Calculated properties

According to PBEsol, AmO2 (space group Fm-3m) (+2.25% biaxial strain in the (001) plane) has a maximum local spin moment of 4.792 Bohr magnetons, a strain energy E_s of 15.28 meV/atom and a mean in-plane normal stress in the tension-positive convention of 8.327 GPa.

According to rev-vdW-DF2, trigonal Sn3SSe3Te2 (space group P3m1, trigonal) has a V/N of 27.5 Å^3/atom.

At the DD-RSH-CAM level, monoclinic C2H6Mg (space group P21/c, monoclinic) shows a computed smallest direct gap of 6.526 eV.

At the r2SCAN level, Cs2HI (space group P4/mbm) (-0.5% biaxial strain in the (001) plane) shows an effective mass of electrons of 0.67 m_e.

According to HSE06, monoclinic Al2Ga3N3As2 (space group C2, monoclinic) (remark: doubtful) has an effective mass of electrons of 0.31 m_e.

According to r²SCAN+rVV10, orthorhombic NbWAl2Rh2 (space group Imm2, orthorhombic) (remark: doubtful: it includes the strain energy of another functional's geometry) has an E_f of -0.45 eV per atom.

At the PBEsol level, monoclinic AgSeO3 (space group P21/m, monoclinic) shows a cell parameter a of 5.199 angstrom, a cell parameter along the b axis of 7.061 angstrom, a lattice parameter c of 6.745 angstrom, a D_calc of 6.430 g/cm³, a mean nearest-neighbour (NN) spacing of 1.891 angstrom and an angle between the a and c axes of the conventional cell of 101.5 degrees.

At the HISS level, orthorhombic Ta3C2 (space group Cmcm, orthorhombic) shows a computed VBM–CBM gap of 0.00 eV.